Calculations on Sn on Y's site in cubic Y2O3 in Ia-3 (charge 0, spin 1/2, on the Y site with 6 O at a mean 2.28 Å, about S6 symmetry, nucleus: Y with 6 O at 2.28 to 2.29 Å, 5.3 Å from the atom with the most spin, mean of 6 alike) with PBEsol on HSE06 geometries (remark: this charge is never the stable one; the isotropic part lacks core polarization) yield an A_iso(⁸⁹Y) of -3.01 MHz and an anisotropic ⁸⁹Y hyperfine parameter b (A∥ = a + 2b) of -0.06 MHz.

Calculations on Ta_Zr-Y_Zr in monoclinic O2Zr (charge +1, spin 1/2, about C1 symmetry, nucleus: Y with 7 O at 2.18 to 2.36 Å, part of the defect, 2.36 Å from the atom with the most spin) with r2SCAN on HSE06 geometries (remark: the isotropic part lacks core polarization) yield an A_iso(⁸⁹Y) of 3.39 MHz and an anisotropic ⁸⁹Y hyperfine parameter b (A∥ = a + 2b) of 0.13 MHz.